Formula  Symmetry  Functional  Result
BiBa₄AsCl₂  P2/m  hybrid DFT (HSE06)  theoretical bandgap energy 1.20 eV
monoclinic Na<sub>3</sub>Cr<sub>2</sub>ZrTe<sub>6</sub>  C2/m  r2SCAN+rVV10  3d-projected local density of states at the Fermi level per eV per chromium atom 1.09; 4d-projected local density of states at the Fermi level per eV per zirconium atom 1.03; 5s-projected local density of states at the Fermi level per eV per tellurium atom 0.029; 5p-projected local density of states at the Fermi level per eV per tellurium atom 0.28
monoclinic Rb<sub>2</sub>Ca<sub>2</sub>O<sub>3</sub>  P2<sub>1</sub>/c  DFT (r2SCAN)  average volume per atom 20.7 Å³/atom
hexagonal LaPtAs  P6<sub>3</sub>/mmc  DFT (r2SCAN)  average La Bader charge 1.70 e; average Pt Bader charge -1.03 e; average As Bader charge -0.67 e
double perovskite Sr<sub>2</sub>CuIrO<sub>6</sub>  -  r2SCAN+U  V<sub>zz</sub>(Sr) -4.35 ×10²¹ V/m²; strontium electric field gradient (EFG) asymmetry parameter 0.04; magnitude of the Sr quadrupole coupling constant 32.1 MHz; highest zero-field quadrupole resonance frequency of the Sr nuclei 5.35 MHz; V<sub>zz</sub>(Cu) -18.7 ×10²¹ V/m²; copper electric field gradient (EFG) asymmetry parameter 0.00
trigonal RbFeMo<sub>2</sub>O<sub>8</sub> (rubidium iron molybdate)  P-3  r2SCAN+U  V<sub>zz</sub>(Rb) -3.08 ×10²¹ V/m²; rubidium electric field gradient (EFG) asymmetry parameter 0.00; magnitude of the Rb quadrupole coupling constant 9.94 MHz; highest zero-field quadrupole resonance frequency of the Rb nuclei 4.97 MHz; V<sub>zz</sub>(Fe) -0.55 ×10²¹ V/m²; iron electric field gradient (EFG) asymmetry parameter 0.01
monoclinic BaBiCuTe<sub>3</sub>  P2<sub>1</sub>/m  r2SCAN+rVV10  elastic constant C<sub>44</sub> 17.1 GPa; elastic constant C<sub>55</sub> 15.5 GPa; elastic constant C<sub>66</sub> 34.0 GPa; elastic constant C<sub>15</sub> -0.8 GPa; elastic constant C<sub>25</sub> -2.0 GPa; elastic constant C<sub>35</sub> 1.2 GPa
triclinic C<sub>16</sub>H<sub>12</sub>BrNO<sub>3</sub>  P-1  r2SCAN+rVV10  average electron effective mass 11.00 m_e